Computed values

NiP2Si (#115); GAM; θD from elastic constants: 485.9 K
MnC4N6 (Mn(dca)2) (#136); r2SCAN (remark: not the ground state); total magnetic moment per atom: 0.5 μB per atom